hybrid DFT (HSE06) run on wurtzite GaN, K_Ga center, charge +1, spin 3/2, about Cs symmetry, nucleus: N with 3 Ga at 1.94 to 1.96 Å and 1 K at 2.36 Å, with the most spin, mean of 3 alike (remark: a state with opposed spins is lower; the ground state is unsure) finished: principal ¹⁴N hyperfine value (smallest in size) = -2.91 MHz, principal ¹⁴N hyperfine value (middle in size) = -2.95 MHz, principal ¹⁴N hyperfine value (largest in size) = 36.1 MHz, core-polarization part of the isotropic ¹⁴N hyperfine coupling = -13.2 MHz
hybrid DFT (HSE06) run on wurtzite AlN, Y_Al-Zn_Al associate, charge +1, spin 1, about C1 symmetry, nucleus: N with 2 Al at 1.87 to 1.93 Å, 1 Zn at 1.96 Å and 1 Y at 2.18 Å, with the most spin finished: principal ¹⁴N hyperfine value (smallest in size) = -1.31 MHz, principal ¹⁴N hyperfine value (middle in size) = -3.60 MHz, principal ¹⁴N hyperfine value (largest in size) = 41.6 MHz, core-polarization part of the isotropic ¹⁴N hyperfine coupling = -15.8 MHz
hybrid DFT (HSE06) run on BN (space group F-43m), C_N-H_i associate, charge -1, spin 1/2, about Cs symmetry, nucleus: N with 4 B at 1.55 to 1.56 Å, 3.61 Å from the atom with the most spin, mean of 2 alike (remark: this charge is never the stable one) finished: principal ¹⁴N hyperfine value (smallest in size) = 15.5 MHz, principal ¹⁴N hyperfine value (middle in size) = 15.5 MHz, principal ¹⁴N hyperfine value (largest in size) = 16.9 MHz, core-polarization part of the isotropic ¹⁴N hyperfine coupling = -0.09 MHz